Calculated properties

compound & symmetry & theory & result \\
\hline
C13H11N7O3 & P2/c, monoclinic & r²SCAN+rVV10 & mean atomic volume 10 Å^3/atom \\
Rb2UCl6 & C2/m & r²SCAN+U & m_e* along [10−1] 11 m₀; effective mass of electrons along the crystallographic b axis 14 m₀; electron effective mass along a direction 21° from the reciprocal axis c* 19 m₀ \\
SnSrTe3 & Pnma, orthorhombic & r²SCAN+rVV10 & calculated band gap E_g 0.0 eV \\
Ga2NiZr2 & C2/m, monoclinic & DFT (r2SCAN) & N(E_F) 0.75 per eV per atom \\